Simulation summary

MgAg2TiS4 (I-4, tetragonal) | PET-OMAD-S (machine-learned potential) | formation energy: -0.84 eV atom⁻¹